Computed values

Si5C (I-4m2, tetragonal), ε = +2% along [001], all other strain components zero by LDA => mean density of states in a window of roughly ±0.2 eV centred on EF 0.057 states/eV per atom
Mg2AsBr (R-3m, rhombohedral), P = 10 GPa by AM05 => mean density of states in a window of roughly ±0.2 eV centred on EF 0.251 states/eV per atom, ⟨vF⟩ 4.264 10⁵ m/s
RuIr (Pm-3m) by LDA => mean density of states in a window of roughly ±0.2 eV centred on EF 2.179 states/eV per atom, ⟨vF⟩ 2.766 10⁵ m/s, largest single-site spin moment (m_max) 0.001 μ_B
Sr2CuO3 (distrontium cuprate) (Immm, orthorhombic) by revTPSS => mean density of states in a window of roughly ±0.2 eV centred on EF 0.118 states/eV per atom
Cu2PF (P-4m2, tetragonal) by vdW-DF-cx (remark: doubtful: it relaxed to a cell whose proportions differ from the given one's by over 8%) => mean density of states in a window of roughly ±0.2 eV centred on EF 0.251 states/eV per atom, ⟨vF⟩ 6.466 10⁵ m/s, C11 81.05 GPa, C12 54.58 GPa, C13 93.52 GPa, C33 249.0 GPa
C40 vanadium disilicide by TPSS => mean density of states in a window of roughly ±0.2 eV centred on EF 0.568 states/eV per atom
ordered Hf0.5Ti0.5Te2 (P-3m1, trigonal) by PBE+D3(BJ) => mean density of states in a window of roughly ±0.2 eV centred on EF 0.393 states/eV per atom
SnZrTe4 (P-3m1, trigonal) by vdW-DF-cx => mean density of states in a window of roughly ±0.2 eV centred on EF 0.330 states/eV per atom